{"compound": "PbAg2C2O6", "space_group": "P-3", "method": "rev-vdW-DF2", "remark": "doubtful", "conduction-band effective mass [mₑ]": 0.71}
{"compound": "CaSnTeO6", "space_group": "P312", "system": "+1% uniaxial strain along [1-100]", "method": "GGA-PBEsol", "conduction-band effective mass [mₑ]": 0.41}
{"compound": "Cd6S2SeTe3", "space_group": "Cm", "system": "-1% biaxial strain in the (001) plane", "method": "MS2", "conduction-band effective mass [mₑ]": 0.10}
{"compound": "ordered Mg0.5Cd0.25Zn0.25Te", "space_group": "I-42m", "method": "GGA-PBEsol", "conduction-band effective mass [mₑ]": 0.12}
{"compound": "Mg2Zn4S5Te", "space_group": "P3", "method": "GLLB-SC", "conduction-band effective mass [mₑ]": 0.20}
{"compound": "C18H16N4O2", "space_group": "P-1", "system": "at 6 GPa", "method": "r2SCAN+D3(BJ)", "remark": "doubtful", "conduction-band effective mass [mₑ]": 3.58}
{"compound": "C17H15NO4", "space_group": "P1", "system": "+1% biaxial strain in the (001) plane", "method": "r2SCAN+D3(BJ)", "conduction-band effective mass [mₑ]": 4.24}
{"compound": "C18H12N4", "space_group": "P-1", "method": "r2SCAN+D3(BJ)-ATM", "conduction-band effective mass [mₑ]": 1.42}
{"compound": "C4Br2F6Te", "space_group": "C2/c", "system": "at 3 GPa", "method": "rev-vdW-DF2", "conduction-band effective mass [mₑ]": 3.28}
{"compound": "ordered PbMgS0.5Se1.5", "space_group": "P4mm", "system": "at 3 GPa", "method": "GLLB-SC", "conduction-band effective mass [mₑ]": 0.36}
{"compound": "Ga2SiSe", "space_group": "Aem2", "method": "MS2", "remark": "doubtful", "conduction-band effective mass [mₑ]": 0.11}
{"compound": "zinc-blende BeS", "space_group": "F-43m", "system": "+1.5% biaxial strain in the (111) plane", "method": "mBJ", "conduction-band effective mass [mₑ]": 0.41}